Relaxed structures from a DFT study of these cases:
- a 2-atom Al cluster on monolayer MoTe2
- a single Al adatom on monolayer MoTe2
- a 3-atom Al cluster on monolayer MoTe2
- a 4-atom Al cluster on monolayer MoTe2
- a 5-atom Al cluster on monolayer MoTe2
- a 6-atom Al cluster on monolayer MoTe2

They can include metastable forms and reference structures, such as a clean host or a free molecule. Learned potentials proposed many of the starting structures, and made any amorphous part.

A slab (Al3Mo16Te32, net moment 1 μB), relaxed in r2SCAN+rVV10:
51
Lattice="14.1584 0 0 7.0792 12.2615 0 0 0 22.1" pbc="T T F"
Te 8.802 1.051 1.949
Te 5.311 7.096 1.945
Te 1.794 1.037 1.969
Te 5.308 1.015 2.016
Te 12.391 1.038 2.023
Te 3.534 4.088 2.014
Te 7.075 4.084 2.007
Te 10.606 4.091 2.001
Te 14.161 4.094 1.993
Te 8.846 7.142 2.001
Te 12.39 7.154 2.023
Te 15.932 7.151 1.993
Te 7.093 10.214 2.028
Te 10.624 10.216 1.993
Te 14.159 10.222 1.992
Te 17.721 10.231 2.057
Mo 0.07 0.046 3.789
Mo 7.099 -0.001 3.8
Mo 10.517 0.11 3.783
Mo 5.308 3.065 3.8
Mo 8.837 3.052 3.801
Mo 12.39 3.115 3.797
Mo 15.918 3.055 3.798
Mo 3.552 6.146 3.799
Mo 7.059 6.128 3.8
Mo 10.602 6.122 3.802
Mo 14.182 6.122 3.8
Mo 5.351 9.045 3.782
Mo 8.893 9.171 3.798
Mo 12.393 9.222 3.8
Mo 15.882 9.171 3.794
Mo 10.602 12.256 3.798
Te 12.39 1.036 5.522
Te 7.088 10.215 5.515
Te 17.72 10.231 5.471
Te 1.797 1.038 5.621
Te 5.306 1.014 5.583
Te 8.806 1.048 5.643
Te 3.532 4.089 5.584
Te 7.075 4.085 5.594
Te 10.606 4.091 5.6
Te 14.164 4.094 5.604
Te 5.311 7.099 5.644
Te 8.845 7.138 5.599
Te 15.932 7.149 5.603
Te 12.391 7.154 5.578
Te 10.628 10.219 5.604
Te 14.157 10.222 5.605
Al 6.646 10.488 8.241
Al 18.181 10.572 8.165
Al 12.5 0.537 8.251

A slab (Al3Mo16Te32, net moment 1 μB), relaxed in PBEsol:
51
Lattice="13.9651 0 0 6.9826 12.0942 0 0 0 21.7983" pbc="T T F"
Te 1.769 1.023 1.919
Te 8.711 1.015 1.925
Te 12.213 1.024 1.922
Te 10.463 4.036 1.932
Te 13.972 4.043 1.924
Te 5.235 7.036 1.926
Te 8.727 7.043 1.93
Te 6.994 10.064 1.92
Te 10.487 10.079 1.925
Te 5.238 1.004 1.957
Te 3.489 4.034 1.958
Te 6.982 4.031 1.95
Te 12.22 7.055 1.953
Te 15.709 7.058 1.952
Te 13.967 10.076 1.95
Te 17.452 10.075 1.968
Mo 0.013 0.005 3.695
Mo 10.452 0.04 3.732
Mo 8.73 3.014 3.748
Mo 15.691 3.025 3.746
Mo 12.228 3.055 3.722
Mo 10.464 6.042 3.744
Mo 6.977 6.053 3.748
Mo 5.263 9.034 3.732
Mo 8.757 9.06 3.721
Mo 10.466 12.079 3.746
Mo 5.237 3.023 3.754
Mo 13.97 6.035 3.752
Mo 17.458 6.058 3.756
Mo 12.213 9.081 3.752
Mo 15.686 9.058 3.766
Mo 13.976 12.09 3.756
Te 5.229 1.001 5.548
Te 12.251 1.007 5.506
Te 3.481 4.028 5.548
Te 10.479 4.029 5.547
Te 8.728 7.062 5.549
Te 12.213 7.052 5.546
Te 6.998 10.104 5.508
Te 17.483 10.094 5.495
Te 1.723 0.996 5.555
Te 8.725 1.015 5.569
Te 6.988 4.035 5.552
Te 13.955 4.022 5.564
Te 5.243 7.049 5.568
Te 15.702 7.039 5.566
Te 10.461 10.074 5.561
Te 13.947 10.08 5.567
Al 18.707 10.895 7.937
Al 13.013 1.052 8.167
Al 7.306 10.6 8.213

A slab (Al3Mo16Te32, net moment 1 μB), relaxed in rev-vdW-DF2:
51
Lattice="14.1524 0 0 7.0762 12.2564 0 0 0 22.0907" pbc="T T F"
Te 1.785 1.032 1.975
Te 5.307 1.019 1.998
Te 8.822 1.034 1.961
Te 12.384 1.036 1.973
Te 3.536 4.086 1.998
Te 7.074 4.084 1.993
Te 10.605 4.09 1.98
Te 14.159 4.096 1.971
Te 5.306 7.124 1.96
Te 8.845 7.14 1.979
Te 12.383 7.149 1.998
Te 15.92 7.149 1.989
Te 7.089 10.207 1.975
Te 10.626 10.214 1.972
Te 14.151 10.213 1.988
Te 17.69 10.214 2.01
Mo 0.008 0.006 3.77
Mo 10.585 0.051 3.776
Mo 5.306 3.063 3.803
Mo 8.845 3.054 3.797
Mo 12.392 3.094 3.779
Mo 15.906 3.07 3.798
Mo 7.068 6.134 3.797
Mo 10.604 6.123 3.797
Mo 14.16 6.118 3.801
Mo 17.695 6.138 3.802
Mo 5.335 9.14 3.776
Mo 8.876 9.182 3.78
Mo 12.379 9.204 3.801
Mo 15.893 9.177 3.806
Mo 10.611 12.241 3.798
Mo 14.163 12.254 3.802
Te 17.716 10.228 5.53
Te 1.764 1.019 5.609
Te 5.303 1.016 5.606
Te 8.837 1.029 5.625
Te 12.395 1.025 5.568
Te 3.532 4.085 5.606
Te 7.079 4.088 5.608
Te 10.616 4.082 5.606
Te 14.147 4.082 5.619
Te 5.31 7.138 5.625
Te 12.38 7.147 5.603
Te 15.918 7.139 5.619
Te 8.843 7.151 5.607
Te 7.085 10.221 5.564
Te 10.609 10.211 5.619
Te 14.141 10.216 5.62
Al 18.68 10.823 8.136
Al 12.851 0.883 8.359
Al 7.139 10.638 8.357

A slab (Al3Mo16Te32, net moment 1 μB), relaxed in PBEsol:
51
Lattice="13.9651 0 0 6.9826 12.0942 0 0 0 21.7983" pbc="T T F"
Te 5.226 1.016 1.911
Te 8.746 1.016 1.902
Te 3.49 4.036 1.931
Te 6.982 4.025 1.931
Te 10.477 4.029 1.932
Te 12.222 7.035 1.901
Te 5.235 7.056 1.94
Te 8.734 7.058 1.93
Te 6.978 10.078 1.93
Te 10.461 10.084 1.91
Te 1.748 1.007 1.966
Te 12.212 1.003 1.95
Te 13.966 4.04 1.95
Te 15.712 7.058 1.965
Te 13.971 10.076 1.986
Te 17.454 10.076 1.964
Mo 6.992 0.081 3.717
Mo 5.227 3.018 3.73
Mo 8.731 3.009 3.729
Mo 12.216 3.026 3.743
Mo 3.505 6.032 3.748
Mo 6.987 6.044 3.73
Mo 10.488 6.052 3.729
Mo 12.154 9.021 3.715
Mo 5.257 9.067 3.747
Mo 8.728 9.082 3.729
Mo 10.505 12.076 3.747
Mo 20.936 12.076 3.75
Mo 10.448 0.012 3.757
Mo 15.72 3.043 3.75
Mo 13.941 6.063 3.757
Mo 15.745 9.053 3.782
Te 1.754 1.003 5.533
Te 6.985 4.028 5.53
Te 10.465 4.037 5.537
Te 5.26 7.042 5.547
Te 8.733 7.055 5.529
Te 13.889 10.122 5.452
Te 5.245 1.013 5.565
Te 8.715 1.022 5.574
Te 12.218 1.018 5.551
Te 3.507 4.018 5.56
Te 13.956 4.028 5.551
Te 15.716 7.006 5.574
Te 12.2 7.059 5.573
Te 7.002 10.071 5.559
Te 10.473 10.068 5.564
Te 17.503 10.099 5.575
Al 15.573 9.15 7.563
Al 13.317 10.486 8.109
Al 14.933 9.605 10.023

A slab (Al3Mo16Te32, net moment 1 μB), relaxed in rev-vdW-DF2:
51
Lattice="14.1524 0 0 7.0762 12.2564 0 0 0 22.0907" pbc="T T F"
Te 1.77 1.021 2.003
Te 5.301 1.028 1.961
Te 8.858 1.025 1.953
Te 12.374 1.017 1.991
Te 3.538 4.088 1.971
Te 7.077 4.08 1.974
Te 10.616 4.084 1.979
Te 14.151 4.095 1.99
Te 5.308 7.149 1.98
Te 12.386 7.135 1.952
Te 8.851 7.151 1.975
Te 15.922 7.153 2.008
Te 7.074 10.213 1.971
Te 10.605 10.216 1.961
Te 14.158 10.211 2.026
Te 17.688 10.213 2.007
Mo 10.593 0.014 3.807
Mo 7.085 0.065 3.776
Mo 5.298 3.062 3.781
Mo 8.846 3.051 3.782
Mo 12.381 3.065 3.793
Mo 15.929 3.082 3.796
Mo 3.554 6.111 3.794
Mo 7.082 6.125 3.78
Mo 10.626 6.134 3.782
Mo 14.127 6.14 3.805
Mo 5.33 9.188 3.793
Mo 8.843 9.201 3.781
Mo 12.331 9.151 3.774
Mo 15.948 9.179 3.831
Mo 10.637 12.243 3.795
Mo 21.217 12.242 3.796
Te 14.086 10.252 5.541
Te 1.773 1.02 5.59
Te 5.31 1.034 5.614
Te 8.834 1.035 5.629
Te 12.385 1.031 5.608
Te 3.551 4.073 5.614
Te 7.078 4.083 5.588
Te 10.606 4.089 5.593
Te 14.144 4.08 5.608
Te 5.329 7.137 5.602
Te 8.849 7.149 5.588
Te 15.93 7.1 5.62
Te 12.366 7.153 5.629
Te 7.094 10.209 5.614
Te 10.606 10.204 5.613
Te 17.739 10.23 5.623
Al 15.864 9.216 7.69
Al 13.613 10.554 8.286
Al 15.273 9.661 10.171

A slab (Al4Mo16Te32), relaxed in r2SCAN+rVV10:
52
Lattice="14.1584 0 0 7.0792 12.2615 0 0 0 22.1" pbc="T T F"
Te 1.77 1.022 2.001
Te 5.306 1.025 1.972
Te 8.853 1.022 1.992
Te 12.387 1.022 2.017
Te 3.538 4.088 1.987
Te 7.079 4.085 1.984
Te 10.625 4.09 1.999
Te 14.161 4.082 1.998
Te 8.838 7.148 1.951
Te 5.305 7.154 1.984
Te 12.381 7.154 2.029
Te 15.927 7.151 1.983
Te 7.087 10.222 2.002
Te 10.618 10.213 2.031
Te 14.155 10.22 2.029
Te 17.704 10.222 1.992
Mo 0.008 0.001 3.801
Mo 3.561 0.024 3.79
Mo 7.058 0.035 3.787
Mo 1.773 3.067 3.795
Mo 5.305 3.061 3.774
Mo 8.848 3.066 3.785
Mo 12.396 3.072 3.801
Mo 7.084 6.136 3.768
Mo 14.181 6.123 3.789
Mo 17.695 6.13 3.778
Mo 10.564 6.151 3.785
Mo 8.844 9.14 3.787
Mo 5.31 9.194 3.788
Mo 12.387 9.196 3.834
Mo 15.949 9.176 3.787
Mo 17.688 12.255 3.798
Te 1.777 1.027 5.593
Te 5.305 1.017 5.606
Te 8.845 1.034 5.587
Te 12.386 1.021 5.588
Te 3.547 4.089 5.583
Te 7.073 4.094 5.57
Te 10.609 4.095 5.578
Te 14.168 4.085 5.599
Te 5.315 7.144 5.575
Te 12.382 7.138 5.62
Te 8.848 7.154 5.615
Te 15.92 7.154 5.6
Te 7.085 10.207 5.579
Te 10.616 10.215 5.644
Te 14.182 10.234 5.593
Te 17.708 10.211 5.592
Al 10.976 8.344 7.875
Al 13.847 8.395 7.889
Al 12.449 10.851 7.885
Al 12.427 9.193 9.851

A slab (Al4Mo16Te32), relaxed in r2SCAN+rVV10:
52
Lattice="14.1584 0 0 7.0792 12.2615 0 0 0 22.1" pbc="T T F"
Te 1.774 1.024 1.992
Te 5.31 1.022 2.017
Te 8.847 1.025 1.999
Te 12.387 1.025 1.981
Te 3.546 4.088 2.001
Te 7.082 4.084 1.998
Te 10.618 4.086 1.986
Te 14.158 4.084 1.985
Te 8.848 7.147 1.98
Te 15.919 7.149 1.951
Te 5.304 7.155 2.03
Te 12.387 7.154 1.985
Te 7.073 10.219 2.029
Te 10.623 10.222 1.991
Te 14.162 10.222 2.002
Te 17.696 10.21 2.031
Mo 7.088 0.005 3.803
Mo 10.628 0.022 3.789
Mo 14.148 0.031 3.79
Mo 5.32 3.071 3.802
Mo 8.853 3.067 3.794
Mo 12.384 3.066 3.777
Mo 15.926 3.063 3.787
Mo 7.104 6.123 3.79
Mo 10.615 6.128 3.776
Mo 14.171 6.137 3.768
Mo 17.644 6.155 3.783
Mo 15.92 9.138 3.786
Mo 8.868 9.172 3.784
Mo 12.385 9.194 3.788
Mo 19.464 9.196 3.835
Mo 10.608 12.256 3.798
Te 1.768 1.035 5.593
Te 5.307 1.02 5.588
Te 8.856 1.03 5.597
Te 12.383 1.019 5.602
Te 3.531 4.098 5.577
Te 7.091 4.084 5.598
Te 10.624 4.093 5.581
Te 14.155 4.096 5.571
Te 5.303 7.138 5.626
Te 12.394 7.144 5.571
Te 8.846 7.153 5.598
Te 15.932 7.153 5.616
Te 7.103 10.231 5.586
Te 10.625 10.208 5.591
Te 14.16 10.205 5.579
Te 17.686 10.221 5.635
Al 18.078 8.319 7.835
Al 6.818 8.485 7.93
Al 19.497 10.845 7.903
Al 19.461 9.194 9.857

A slab (Al4Mo16Te32), relaxed in r2SCAN+rVV10:
52
Lattice="14.1584 0 0 7.0792 12.2615 0 0 0 22.1" pbc="T T F"
Te 1.771 1.024 2
Te 5.307 1.024 1.997
Te 8.856 1.024 2.028
Te 12.386 1.025 2.03
Te 3.542 4.088 2.018
Te 7.079 4.085 1.997
Te 10.62 4.097 1.959
Te 14.163 4.084 1.999
Te 5.312 7.146 1.99
Te 8.849 7.154 1.99
Te 12.389 7.151 1.988
Te 15.929 7.151 1.992
Te 7.087 10.221 1.974
Te 10.616 10.22 1.988
Te 14.153 10.217 1.976
Te 17.695 10.224 2.029
Mo 10.622 0.007 3.834
Mo 1.766 3.059 3.801
Mo 5.318 3.057 3.801
Mo 8.886 3.101 3.784
Mo 12.349 3.097 3.784
Mo 7.079 6.131 3.788
Mo 10.617 6.117 3.774
Mo 14.161 6.134 3.788
Mo 17.697 6.146 3.798
Mo 5.349 9.19 3.78
Mo 8.844 9.2 3.778
Mo 12.388 9.2 3.776
Mo 15.891 9.189 3.789
Mo 7.089 12.232 3.791
Mo 14.143 12.238 3.788
Mo 10.62 12.258 3.793
Te 1.774 1.013 5.59
Te 5.307 1.013 5.594
Te 8.836 1.033 5.621
Te 12.397 1.032 5.643
Te 3.542 4.09 5.585
Te 7.092 4.094 5.584
Te 10.62 4.078 5.613
Te 14.147 4.092 5.581
Te 15.917 7.148 5.594
Te 5.323 7.153 5.591
Te 8.854 7.153 5.575
Te 12.381 7.154 5.572
Te 7.071 10.22 5.605
Te 10.618 10.21 5.578
Te 14.159 10.226 5.608
Te 17.701 10.191 5.577
Al 10.593 1.65 7.854
Al 16.306 11.341 7.879
Al 19.116 11.377 7.904
Al 17.667 12.223 9.844

A slab (Al4Mo16Te32), relaxed in r2SCAN+rVV10:
52
Lattice="14.1584 0 0 7.0792 12.2615 0 0 0 22.1" pbc="T T F"
Te 1.758 1.032 2.001
Te 5.309 1.035 2.014
Te 8.861 1.032 2.001
Te 12.389 1.026 2.019
Te 3.543 4.085 2.019
Te 7.076 4.085 2.019
Te 10.616 4.08 2.016
Te 14.162 4.08 2.015
Te 8.837 7.138 1.985
Te 12.388 7.118 1.981
Te 15.941 7.138 1.985
Te 5.31 7.151 2.015
Te 7.068 10.226 1.998
Te 10.588 10.233 1.967
Te 14.189 10.233 1.967
Te 17.709 10.226 1.998
Mo 12.388 9.203 3.701
Mo 0.007 0.002 3.806
Mo 3.522 0.006 3.787
Mo 7.097 0.006 3.787
Mo 10.612 0.001 3.806
Mo 1.774 3.061 3.813
Mo 5.31 3.075 3.818
Mo 8.845 3.061 3.813
Mo 12.389 3.071 3.813
Mo 7.086 6.133 3.806
Mo 10.595 6.136 3.794
Mo 14.182 6.136 3.793
Mo 17.692 6.132 3.806
Mo 8.835 9.172 3.773
Mo 15.943 9.172 3.773
Mo 19.468 9.201 3.801
Te 12.389 7.209 5.541
Te 10.65 10.187 5.537
Te 14.127 10.187 5.537
Te 1.772 1.017 5.608
Te 5.309 0.991 5.579
Te 8.847 1.016 5.608
Te 12.389 1.019 5.602
Te 3.535 4.096 5.611
Te 7.084 4.096 5.611
Te 10.617 4.099 5.602
Te 14.161 4.099 5.602
Te 5.31 7.158 5.597
Te 8.85 7.164 5.605
Te 15.927 7.164 5.604
Te 7.09 10.21 5.591
Te 17.687 10.21 5.591
Al 12.397 11.438 8.102
Al 12.383 7.501 8.334
Al 10.649 9.539 8.264
Al 14.132 9.527 8.265

A slab (Al4Mo16Te32, net moment 2 μB), relaxed in r2SCAN+rVV10:
52
Lattice="14.1584 0 0 7.0792 12.2615 0 0 0 22.1" pbc="T T F"
Te 1.774 1.024 1.991
Te 5.309 1.022 2.018
Te 8.847 1.022 2
Te 12.385 1.022 1.984
Te 3.543 4.09 2.002
Te 7.078 4.086 2
Te 10.614 4.085 1.979
Te 14.161 4.086 1.983
Te 8.846 7.148 1.985
Te 15.92 7.149 1.957
Te 5.304 7.157 2.029
Te 12.389 7.155 1.982
Te 7.076 10.217 2.028
Te 10.623 10.221 1.99
Te 14.162 10.22 2.002
Te 17.698 10.21 2.029
Mo 7.092 0.001 3.803
Mo 10.626 0.018 3.793
Mo 14.154 0.031 3.79
Mo 1.768 3.063 3.788
Mo 5.317 3.076 3.803
Mo 8.853 3.068 3.793
Mo 12.384 3.069 3.771
Mo 7.097 6.126 3.795
Mo 10.62 6.125 3.771
Mo 14.168 6.137 3.767
Mo 17.648 6.153 3.787
Mo 15.921 9.142 3.788
Mo 8.874 9.178 3.789
Mo 12.385 9.196 3.787
Mo 19.463 9.193 3.832
Mo 10.605 12.254 3.799
Te 1.769 1.036 5.595
Te 5.306 1.02 5.587
Te 8.854 1.031 5.596
Te 12.385 1.03 5.596
Te 3.528 4.098 5.581
Te 7.09 4.085 5.598
Te 10.627 4.092 5.578
Te 14.152 4.094 5.569
Te 5.301 7.146 5.633
Te 8.855 7.146 5.595
Te 12.392 7.144 5.569
Te 15.923 7.149 5.613
Te 7.101 10.23 5.579
Te 10.629 10.21 5.595
Te 14.16 10.203 5.581
Te 17.689 10.215 5.636
Al 18.071 8.367 7.875
Al 19.556 10.887 7.934
Al 6.834 8.487 7.951
Al 5.357 9.24 9.891

A slab (Al4Mo16Te32), relaxed in PBEsol:
52
Lattice="13.9651 0 0 6.9826 12.0942 0 0 0 21.7983" pbc="T T F"
Te 1.736 1.018 1.939
Te 8.738 1.019 1.939
Te 8.715 7.042 1.92
Te 12.22 7.015 1.915
Te 15.724 7.041 1.92
Te 6.971 10.087 1.937
Te 10.441 10.096 1.905
Te 13.998 10.096 1.904
Te 17.468 10.087 1.937
Te 5.237 1.022 1.954
Te 12.22 1.01 1.96
Te 3.494 4.03 1.961
Te 6.979 4.03 1.961
Te 10.47 4.021 1.953
Te 13.969 4.021 1.954
Te 5.237 7.053 1.959
Mo 12.22 9.074 3.642
Mo 3.474 0.006 3.737
Mo 7 0.006 3.737
Mo 10.447 6.053 3.738
Mo 13.991 6.053 3.738
Mo 8.714 9.045 3.72
Mo 15.725 9.045 3.72
Mo 0.009 0.001 3.754
Mo 10.464 0.001 3.754
Mo 1.75 3.018 3.763
Mo 5.237 3.034 3.769
Mo 8.723 3.018 3.763
Mo 12.219 3.028 3.76
Mo 6.995 6.051 3.757
Mo 17.444 6.051 3.757
Mo 19.202 9.078 3.75
Te 5.237 0.977 5.541
Te 12.219 7.111 5.492
Te 10.51 10.043 5.49
Te 13.928 10.043 5.49
Te 6.995 10.07 5.549
Te 17.443 10.07 5.549
Te 1.748 1.002 5.567
Te 8.725 1.002 5.567
Te 12.219 1.003 5.557
Te 3.485 4.042 5.57
Te 6.989 4.042 5.57
Te 10.473 4.045 5.558
Te 13.966 4.045 5.558
Te 5.237 7.06 5.554
Te 8.738 7.071 5.569
Te 15.701 7.071 5.569
Al 12.229 11.218 7.988
Al 10.479 9.312 8.189
Al 13.965 9.298 8.185
Al 12.214 7.282 8.276

A slab (Al4Mo16Te32), relaxed in rev-vdW-DF2:
52
Lattice="14.1524 0 0 7.0762 12.2564 0 0 0 22.0907" pbc="T T F"
Te 1.759 1.031 1.981
Te 5.307 1.033 1.998
Te 8.855 1.031 1.981
Te 12.383 1.024 2.001
Te 3.542 4.083 2
Te 7.073 4.083 2.001
Te 10.611 4.08 1.998
Te 14.155 4.079 1.998
Te 5.308 7.148 2
Te 8.834 7.136 1.966
Te 12.383 7.116 1.967
Te 15.933 7.137 1.966
Te 7.066 10.22 1.982
Te 10.584 10.227 1.952
Te 14.183 10.227 1.952
Te 17.7 10.22 1.982
Mo 12.383 9.201 3.705
Mo 0.008 0.002 3.803
Mo 3.518 0.006 3.786
Mo 7.097 0.006 3.786
Mo 10.606 0.002 3.803
Mo 1.774 3.059 3.81
Mo 5.307 3.077 3.816
Mo 8.84 3.059 3.81
Mo 12.383 3.068 3.808
Mo 7.086 6.129 3.804
Mo 10.587 6.135 3.792
Mo 14.18 6.135 3.792
Mo 17.681 6.129 3.804
Mo 8.831 9.166 3.773
Mo 15.936 9.166 3.774
Mo 19.46 9.199 3.799
Te 1.77 1.017 5.622
Te 5.307 0.995 5.59
Te 8.844 1.017 5.622
Te 12.383 1.018 5.614
Te 3.532 4.094 5.625
Te 7.082 4.094 5.625
Te 10.612 4.095 5.614
Te 14.155 4.095 5.614
Te 5.307 7.153 5.61
Te 8.846 7.161 5.624
Te 12.384 7.204 5.554
Te 15.921 7.16 5.623
Te 7.086 10.207 5.605
Te 10.643 10.185 5.552
Te 14.123 10.185 5.552
Te 17.681 10.207 5.605
Al 12.389 11.44 8.18
Al 10.598 9.521 8.327
Al 14.17 9.513 8.327
Al 12.38 7.478 8.398

A slab (Al4Mo16Te32, net moment 2 μB), relaxed in PBEsol:
52
Lattice="13.9651 0 0 6.9826 12.0942 0 0 0 21.7983" pbc="T T F"
Te 1.747 1.011 1.926
Te 8.73 1.01 1.938
Te 12.215 1.006 1.92
Te 3.494 4.034 1.938
Te 6.985 4.033 1.938
Te 10.471 4.03 1.921
Te 13.965 4.031 1.925
Te 8.723 7.051 1.92
Te 12.219 7.055 1.925
Te 15.703 7.052 1.888
Te 10.477 10.079 1.926
Te 13.97 10.079 1.939
Te 5.236 1.007 1.958
Te 5.233 7.057 1.97
Te 6.98 10.078 1.974
Te 17.455 10.072 1.971
Mo 6.997 0 3.749
Mo 10.485 0.022 3.746
Mo 13.958 0.038 3.74
Mo 1.743 3.021 3.734
Mo 5.245 3.036 3.749
Mo 8.735 3.028 3.741
Mo 12.214 3.02 3.72
Mo 7.008 6.046 3.748
Mo 10.468 6.044 3.72
Mo 13.982 6.057 3.716
Mo 17.4 6.069 3.733
Mo 8.757 9.046 3.739
Mo 15.701 9.01 3.735
Mo 12.215 9.07 3.734
Mo 10.454 12.083 3.745
Mo 19.195 9.066 3.782
Te 5.233 1.006 5.538
Te 3.478 4.041 5.536
Te 10.485 4.038 5.537
Te 13.958 4.04 5.525
Te 12.223 7.044 5.525
Te 7.011 10.094 5.53
Te 13.965 10.063 5.537
Te 1.746 1.024 5.553
Te 8.732 1.021 5.554
Te 12.217 1.009 5.568
Te 6.996 4.027 5.554
Te 5.228 7.034 5.582
Te 8.73 7.053 5.567
Te 15.713 7.054 5.583
Te 10.487 10.07 5.553
Te 17.436 10.084 5.582
Al 17.79 8.245 7.804
Al 19.295 10.76 7.846
Al 6.754 8.334 7.853
Al 5.295 9.111 9.819

A slab (Al4Mo16Te32, net moment 2 μB), relaxed in rev-vdW-DF2:
52
Lattice="14.1524 0 0 7.0762 12.2564 0 0 0 22.0907" pbc="T T F"
Te 15.914 7.148 1.935
Te 1.771 1.023 1.972
Te 5.307 1.021 2.003
Te 8.845 1.022 1.983
Te 12.38 1.019 1.964
Te 3.542 4.086 1.983
Te 7.077 4.088 1.984
Te 10.611 4.083 1.964
Te 14.155 4.084 1.967
Te 8.839 7.145 1.964
Te 5.304 7.152 2.015
Te 12.384 7.152 1.967
Te 7.072 10.213 2.017
Te 10.617 10.215 1.972
Te 14.157 10.215 1.984
Te 17.688 10.206 2.015
Mo 7.09 0 3.801
Mo 10.624 0.021 3.794
Mo 14.146 0.036 3.79
Mo 1.767 3.06 3.785
Mo 5.315 3.076 3.801
Mo 8.851 3.067 3.791
Mo 12.378 3.064 3.768
Mo 7.1 6.126 3.798
Mo 10.612 6.125 3.768
Mo 14.166 6.136 3.765
Mo 17.638 6.148 3.783
Mo 15.911 9.136 3.788
Mo 8.873 9.168 3.787
Mo 12.379 9.193 3.785
Mo 19.452 9.188 3.836
Mo 10.597 12.246 3.797
Te 1.768 1.036 5.611
Te 5.304 1.019 5.598
Te 8.85 1.033 5.611
Te 12.381 1.03 5.613
Te 3.526 4.095 5.596
Te 7.089 4.081 5.612
Te 10.624 4.092 5.591
Te 14.146 4.093 5.581
Te 5.299 7.132 5.642
Te 8.854 7.145 5.613
Te 12.386 7.14 5.581
Te 15.918 7.145 5.629
Te 7.101 10.226 5.587
Te 10.625 10.205 5.61
Te 14.152 10.199 5.597
Te 17.673 10.219 5.643
Al 18.015 8.348 7.921
Al 6.871 8.468 8.004
Al 19.581 10.918 7.995
Al 5.355 9.23 9.972

A slab (Al5Mo16Te32, net moment 1 μB), relaxed in r2SCAN+rVV10:
53
Lattice="14.1584 0 0 7.0792 12.2615 0 0 0 22.1" pbc="T T F"
Te 1.762 0.993 1.993
Te 5.315 1.019 2.004
Te 8.862 1.019 2.035
Te 12.391 1.021 2.039
Te 3.54 4.065 1.993
Te 7.096 4.075 1.99
Te 10.624 4.078 2.024
Te 14.134 4.062 1.986
Te 5.362 7.178 1.953
Te 8.857 7.156 2.001
Te 12.349 7.168 1.963
Te 15.894 7.166 1.966
Te 7.082 10.223 2.021
Te 10.615 10.224 2.025
Te 14.146 10.238 1.979
Te 17.72 10.228 2.013
Mo 14.091 6.128 3.745
Mo 3.582 6.178 3.7
Mo 3.537 0.02 3.808
Mo 15.894 3.024 3.777
Mo 5.344 3.056 3.796
Mo 8.846 3.073 3.817
Mo 12.389 3.064 3.833
Mo 7.09 6.115 3.78
Mo 10.621 6.137 3.798
Mo 5.327 9.183 3.812
Mo 8.84 9.191 3.812
Mo 12.405 9.189 3.794
Mo 15.906 9.235 3.769
Mo 7.09 12.256 3.825
Mo 14.15 12.253 3.808
Mo 17.707 12.256 3.83
Te 3.521 4.133 5.474
Te 15.905 7.152 5.488
Te 1.774 1.021 5.617
Te 5.315 1.024 5.606
Te 8.843 1.022 5.607
Te 12.397 1.02 5.627
Te 7.08 4.103 5.612
Te 10.616 4.099 5.616
Te 14.189 4.117 5.583
Te 5.306 7.114 5.588
Te 8.84 7.141 5.599
Te 12.391 7.154 5.596
Te 7.084 10.209 5.622
Te 10.629 10.217 5.589
Te 14.16 10.213 5.604
Te 17.691 10.18 5.6
Al 3.189 5.17 7.992
Al 15.115 6.889 8.097
Al 17.502 7.958 8.145
Al 5.516 6.562 8.319
Al 14.841 4.305 8.462

A slab (Al5Mo16Te32, net moment 1 μB), relaxed in r2SCAN+rVV10:
53
Lattice="14.1584 0 0 7.0792 12.2615 0 0 0 22.1" pbc="T T F"
Te 1.777 1.003 2.002
Te 5.316 1.018 1.995
Te 8.85 1.026 1.993
Te 12.381 1.023 1.983
Te 3.56 4.09 2.003
Te 7.084 4.087 2.011
Te 10.615 4.092 2.011
Te 14.133 4.101 1.975
Te 5.318 7.155 1.997
Te 8.849 7.154 2.026
Te 12.385 7.156 2.012
Te 15.924 7.157 1.984
Te 7.082 10.21 1.998
Te 10.623 10.216 2.013
Te 14.158 10.212 1.991
Te 17.704 10.215 1.996
Mo 15.902 3.081 3.747
Mo 10.619 0.003 3.783
Mo 5.328 3.041 3.806
Mo 8.849 3.062 3.804
Mo 12.389 3.053 3.793
Mo 7.069 6.127 3.809
Mo 10.623 6.129 3.811
Mo 14.168 6.135 3.792
Mo 17.688 6.16 3.78
Mo 5.314 9.193 3.797
Mo 8.848 9.208 3.811
Mo 12.394 9.201 3.803
Mo 15.926 9.194 3.783
Mo 14.168 12.249 3.776
Mo 10.648 12.258 3.806
Mo 21.206 12.256 3.78
Te 1.762 1.049 5.55
Te 3.514 4.08 5.548
Te 5.315 1.019 5.622
Te 8.85 1.01 5.585
Te 12.381 1.015 5.592
Te 7.084 4.081 5.606
Te 10.622 4.079 5.601
Te 14.169 4.081 5.573
Te 5.296 7.156 5.597
Te 8.846 7.155 5.598
Te 12.398 7.156 5.601
Te 15.928 7.162 5.594
Te 7.069 10.227 5.599
Te 10.628 10.218 5.607
Te 14.171 10.219 5.59
Te 17.695 10.22 5.579
Al 3.473 2.055 7.993
Al 14.896 1.509 8.224
Al 16.813 4.725 8.232
Al 14.213 4.098 8.43
Al 2.107 2.867 10.003
